Computed values

Compound	Case	Theory	Remark	Result
Nb2O5 in the amorphous state	reaction Nb-O + CH3OH → Nb-OCH3 + H-O of one molecule with one Nb-O bond, one typical bond, r = 2.05 Å, θ(Nb–O–Nb) = 110°, nearest neighbors of attacked Nb: 7 O, of leaving O: 2 Nb	transition-state theory on r2SCAN+rVV10	not checked against measurements; a learned potential made the glass; other bonds change too; may be several orders of magnitude too high; the search is unsure in glasses with a metal; the attacked bond doesn't fully break; no tunnelling or back reaction	log₁₀ of the pseudo-first-order rate constant per bond in s⁻¹, in equilibrium with gas at 1 bar and 25 °C -9.6
La2Si2O7 in the amorphous state	reaction Si-O + HCl → Si-Cl + H-O of one molecule with one Si-O bond, attack at Si with 4 O nearest neighbors, breaking a typical 1.69 Å bond to O, which has 2 Si and 1 La neighbors and bond angles of 90° and 135° with that bond	transition-state theory on r2SCAN+rVV10	not checked against measurements; a learned potential made the glass; other bonds change too; the search is unsure in glasses with a metal; the highest of 3 saddles; leaves out any barrier to the bond's final parting; includes a lasting rearrangement of the glass; no tunnelling or back reaction	log₁₀ of the pseudo-first-order rate constant per bond in s⁻¹, in equilibrium with gas at 1 bar and 400 °C -19.5; log₁₀ of the pseudo-first-order rate constant per bond in s⁻¹, in equilibrium with gas at 1 bar and 900 °C -8.8
Si2N2O in the amorphous state	reaction Si-O + CH3OH → Si-OCH3 + H-O of one molecule with one Si-O bond, one typical bond, r = 1.64 Å, θ(Si–O–Si) = 114°, nearest neighbors of attacked Si: 1 O and 3 N, of leaving O: 2 Si	transition-state theory on r2SCAN+rVV10	not checked against measurements; a learned potential made the glass; other bonds change too; the attacked bond doesn't fully break; a higher saddle may lie on the way; no tunnelling or back reaction	log₁₀ of the pseudo-first-order rate constant per bond in s⁻¹, in equilibrium with gas at 1 bar and 400 °C -21.8; log₁₀ of the pseudo-first-order rate constant per bond in s⁻¹, in equilibrium with gas at 1 bar and 900 °C -11.1
hydrogenated amorphous silicon, with 10% H (modelled as H12Si108)	reaction Si-Si + CH3OH → Si-OCH3 + H-Si of one molecule with one Si-Si bond, at one 2.45 Å bond picked for a low transition state, with the attacked Si bonded to 1 H and 3 Si, and the leaving Si to 4 Si at angles of 109°, 119° and 122° to the bond	transition-state theory on r2SCAN+rVV10	not checked against measurements; a learned potential made the glass; some cells of the glass have a lower form; no tunnelling or back reaction	log₁₀ of the pseudo-first-order rate constant per bond in s⁻¹, in equilibrium with gas at 1 bar and 400 °C -0.8; log₁₀ of the pseudo-first-order rate constant per bond in s⁻¹, in equilibrium with gas at 1 bar and 900 °C 1.3
MgSiO3 in the amorphous state	reaction Si-O + HBr → Si-Br + H-O of one molecule with one Si-O bond, for cleavage of an individual 1.64 Å Si–O bond chosen for a low-lying transition state, target Si bearing 4 O, departing O shared by 2 Si and 1 Mg at 124° and 130° to that bond	transition-state theory on r2SCAN+rVV10	not checked against measurements; a learned potential made the glass; other bonds change too; the search is unsure in glasses with a metal; rough, as the saddle's unstable mode wasn't resolved; no tunnelling or back reaction	log₁₀ of the pseudo-first-order rate constant per bond in s⁻¹, in equilibrium with gas at 1 bar and 400 °C -10.6; log₁₀ of the pseudo-first-order rate constant per bond in s⁻¹, in equilibrium with gas at 1 bar and 900 °C -4.1
Ta3N5 in the amorphous state	reaction Ta-N + NH3 → Ta-NH2 + H-N of one molecule with one Ta-N bond, one typical site: 2.04 Å bond, attacked Ta with 6 N neighbors, leaving N with 4 Ta neighbors, angles to the bond 99°, 112° and 127°	transition-state theory on r2SCAN+rVV10	not checked against measurements; a learned potential made the glass; other bonds change too; the search is unsure in glasses with a metal; the attacked bond doesn't fully break; no tunnelling or back reaction	log₁₀ of the pseudo-first-order rate constant per bond in s⁻¹, in equilibrium with gas at 1 bar and 400 °C -16.2; log₁₀ of the pseudo-first-order rate constant per bond in s⁻¹, in equilibrium with gas at 1 bar and 900 °C -7.1
hydrogenated amorphous silicon-carbon alloy (a-SiC:H) with 42 at.% H (model composition Si40C44H60)	reaction Si-H + HBr → Si-Br + H2 of one molecule with one Si-H bond, typical bond, 1.48 Å, Si bonded to 1 H, 1 C, 2 Si, leaving H bonded to 1 Si	transition-state theory on r2SCAN+rVV10	not checked against measurements; the glass is a bond-switching model; other bonds change too; may be several orders of magnitude too high; the highest of 2 saddles; includes a lasting rearrangement of the glass; a higher saddle may lie on the way; no tunnelling or back reaction	log₁₀ of the pseudo-first-order rate constant per bond in s⁻¹, in equilibrium with gas at 1 bar and 25 °C -25.2
TiO2 in the amorphous state	reaction Ti-O + CH3OH → Ti-OCH3 + H-O of one molecule with one Ti-O bond, single reaction site picked for a low TS: breaking bond 1.84 Å, first shell of attacked Ti 6 O, first shell of leaving O 2 Ti, angle at leaving atom 101°	transition-state theory on r2SCAN+rVV10	not checked against measurements; a learned potential made the glass; other bonds change too; the search is unsure in glasses with a metal; includes a lasting rearrangement of the glass; no tunnelling or back reaction	log₁₀ of the pseudo-first-order rate constant per bond in s⁻¹, in equilibrium with gas at 1 bar and 400 °C 1.0; log₁₀ of the pseudo-first-order rate constant per bond in s⁻¹, in equilibrium with gas at 1 bar and 900 °C 2.1